Calculated properties

| Crystal | Case | Method | Remark | Result |
|---|---|---|---|---|
| amorphous In-Ga-Zn oxide (In:Ga:Zn = 4:1:1) | O atom (bonded to 3 In; 2.92 Å from the defect) at interstitial H (charge +1; as a hydroxyl; nearest metals Ga at 2.4 Å, In at 2.6 Å, In at 2.6 Å, In at 2.9 Å and Ga at 3.2 Å) | r²SCAN | such values missed their lab check; a learned potential made the glass | oxygen-17 quadrupolar coupling C_Q 6.08 MHz; EFG asymmetry parameter η 0.43 |
| clean Si(001)-2×1 | reaction GeH4(g) → GeH3* + H* (dissociative adsorption) at neighbouring atoms of two dimers in one row (bare Ge and bare Ge), 2.36 nm² cell | r2SCAN+rVV10 | not checked against measurements | precursor-state adsorption energy before reaction (negative = bound) -0.38 eV |